First-principles data

compound; symmetry; method; result
TlKB2Cl8; R-3, no. 148; r2SCAN+rVV10; formation energy -1.41 eV per atom
AgLiGeF6; P-31c, no. 163; DFT-r2SCAN; "in-plane (ab) hole effective mass 7.1 m₀; m*h,∥c 3.8 m₀"
Zr2MoIr; Fm-3m; DFT-r2SCAN; "Bader volume averaged over Zr sites 13.3 Å^3; Bader volume averaged over Mo sites 20.0 Å^3; Bader volume averaged over Ir sites 25.0 Å^3"
RbCdVCl6; C2; r2SCAN+U+rVV10; electron effective mass me* along the a direction 7.3 m₀
Ti2Rh6B; Fm-3m; DFT-r2SCAN; "unscreened plasma energy of the conduction electrons 4.60 eV; lowest bulk plasmon energy 10.27 eV; absorptance averaged over the solar spectrum in the opaque limit 39 %; luminous transmittance T_lum for a 10 nm thin film 8 %; avg. Im ε_inter for λ from 800 to 2500 nm 31"
ordered Na0.5Li1.5CeSe3; C2/m, no. 12; DFT-r2SCAN; calculated lowest direct bandgap 0.72 eV
ZrSb; P63/mmc, no. 194; r2SCAN+rVV10; "reflectivity at 450 nm 43 %; reflectivity at 550 nm 45 %; reflectivity at 633 nm 41 %; reflectivity at 650 nm 41 %"
ZrCaLi2F8; I-4, no. 82; r2SCAN + spin-orbit coupling; "SOC-induced valence-band spin splitting 1 meV; spin-orbit-induced spin splitting in the conduction band 5 meV"
CdAg2Na2Cl6; C2/m, no. 12; DFT-r2SCAN; "mean net atomic charge of Na from Bader analysis 0.88 e; mean net atomic charge of Ag from Bader analysis 0.63 e; mean net atomic charge of Cd from Bader analysis 1.21 e; mean net atomic charge of Cl from Bader analysis -0.71 e"
Au2Ca2Sb; Immm, no. 71; r2SCAN+rVV10; "mean net atomic charge of Ca from Bader analysis 1.41 e; mean net atomic charge of Au from Bader analysis -1.09 e; mean net atomic charge of Sb from Bader analysis -0.65 e"
Eu2PbI6; R-3m, no. 166; r2SCAN+rVV10; effective mass of electrons 0.45 m₀
SrCuSn3; Cmcm; DFT-r2SCAN; "Sr-site Vzz -1.40 ×10²¹ V/m²; ηQ(Sr) 0.48; absolute value of eQV_zz/h at the strontium nucleus 10.3 MHz; highest nuclear quadrupole resonance frequency of strontium 1.69 MHz; Cu-site Vzz -1.90 ×10²¹ V/m²; ηQ(Cu) 0.09"
V4CH3; R-3m, no. 166; DFT-r2SCAN; "interband contribution to ε2 at 3 eV 18; interband contribution to ε2 at 5 eV 7.1"
ZnSnF4; P1; DFT-r2SCAN; "rate of change of the band gap with pressure -195 meV/GPa; calculated band-gap deformation potential dE_g/d ln V 4.84 eV; calculated direct-gap volume deformation potential aV 5.27 eV; modulus of hydrostatic compression 24.7 GPa"
WMgB4; Immm, no. 71; DFT-r2SCAN; "interband contribution to ε2 at 3 eV 7.8; interband contribution to ε2 at 5 eV 9.2"
C9H20Cl4N4O2Si; P21, no. 4; r2SCAN+rVV10; "carbon 2p occupation number per atom 2.9; band center ε_2p − E_VBM of occupied C states -5.01 eV; oxygen 2p occupation number per atom 4.7; band center ε_2p − E_VBM of occupied O states -4.57 eV; chlorine 3p occupation number per atom 5.2; band center ε_3p − E_VBM of occupied Cl states -2.27 eV"